Computed values

1. CdBe4Te5 (space group I-4m2): r2SCAN+rVV10 net moment 0.00 μB per atom
2. AgFeF5 (space group C2/c): r2SCANh net moment 0.00 μB per atom
3. Ac2Ge2Te (space group Cmmm): r2SCAN+rVV10 net moment 0.00 μB per atom
4. NdCoZn4 (space group P-6m2): r²SCAN (remark: 4f moments left out) net moment 0.00 μB per atom
5. NdCo2Ga5 (space group Immm): r²SCAN (remark: 4f moments left out) net moment 0.00 μB per atom
6. Ti5S4 (space group I4/m): r²SCAN net moment 0.00 μB per atom
7. sibirskite (CaBO2(OH)): r²SCAN net moment 0.00 μB per atom
8. Fe4Al3 (space group I4/mmm): r²SCAN net moment 0.00 μB per atom
9. ZnHfN2 (space group P3m1): r²SCAN net moment 0.00 μB per atom
10. PbI2Cl2 (space group C2/c): r2SCAN+rVV10 net moment 0.00 μB per atom
11. CuGa2AsSe2 (space group I-4m2): r2SCAN+rVV10 net moment 0.00 μB per atom
12. YFe4B (space group P6/mmm): r²SCAN net moment 1.40 μB per atom
13. AlSI (space group Pca21): r²SCAN net moment 0.00 μB per atom
14. KRuO4 (space group I41/a): HSE net moment 0.00 μB per atom
15. sillenite-type Bi12TiO20: r²SCAN net moment 0.00 μB per atom
16. CaPb3Se4 (space group Cmmm): r2SCAN+rVV10 net moment 0.00 μB per atom
17. Na3Sr3GaAs4 (space group P63mc): r²SCAN net moment 0.00 μB per atom
18. Pt2Se3 (space group R-3m): optB86b-vdW net moment 0.00 μB per atom
19. Mg2GeSiN4 (space group Pmn21): r2SCAN+rVV10 net moment 0.00 μB per atom
20. CdGaSbTe (space group R3m): r²SCAN net moment 0.00 μB per atom
21. Tm5AsS4 (space group Immm): r²SCAN (remark: 4f moments left out) net moment 0.00 μB per atom
22. MgSn(BO3)2 (space group R-3): r²SCAN net moment 0.00 μB per atom
23. tristrontium dinitride (space group Ia-3): r²SCAN net moment 0.00 μB per atom
24. SrSiO3 (space group Pm-3m): r²SCAN net moment 0.00 μB per atom